Computed values

With PBEsol, we obtain for the (10-10) surface plane of In3AgPt2Y3 in P-62m (6.7-Å-thick slab) a density of states N(E) averaged over approximately E_F ± 0.2 eV of 0.884 states/eV per atom.
Calculations on the Zn_Al defect in AlAu in Pnma (Zn doping level: 25%) with LDA (VWN) yield a density of states N(E) averaged over approximately E_F ± 0.4 eV of 0.234 states/eV per atom.
With HSE06+D3, we obtain for a 2D slab of ordered InSe0.75S0.25 in P2/m (2-layer stack) an electron affinity χ of 4.28 eV.
With r2SCAN, we obtain for FeSbSe in P2_1/c a V/N of 18.0 Å³/atom.
With MACE-MPA-0 (machine-learned potential), we obtain for Y4SnC2Bi in P-6m2 a frequency of the lowest Γ-point optical mode (negative values denote imaginary frequencies) of 33.77 cm⁻¹.
With PBEsol, we obtain for a neutral Ti-on-Zr antisite in a sheet of Zr2TiTe6 (27-atom cell) (remark: doubtful) a density of states N(E) averaged over approximately E_F ± 0.4 eV of 0.406 states/eV per atom.
Calculations on a sheet of Sn3Se4 in R-3m (2 layers) with vdW-DF-cx yield a work function Φ of 5.14 eV.
Calculations on the neutral Vac_Hf defect (6-fold site) in Al2Ti3Hf2C3 in R3m (40-atom supercell, referenced to the pure elements) with PBEsol yield a defect formation enthalpy ΔH_f of 7.93 eV.
Calculations on a sheet of Hf3S3Se2Te in Cm (1 layer) with LDA (remark: doubtful: it includes the strain energy of another functional's geometry) yield a formation energy from the elements of -1.41 eV atom⁻¹.
With PBEsol, we obtain for Pb4ZnNi2 in C2/m a V/N of 21.4 Å³/atom.
With rVV10, we obtain for the neutral Vac_Se defect (next to 2 Mn and 1 Sn) in SnMnSe4 in C2/m (36-atom supercell, referenced to the pure elements) a defect formation enthalpy ΔH_f of 1.00 eV.
Calculations on the neutral N_i defect in Cu6Pd6La in C2/m (26-atom host supercell) with HSE06 yield a density of states N(E) averaged over approximately E_F ± 0.4 eV of 0.267 states/eV per atom.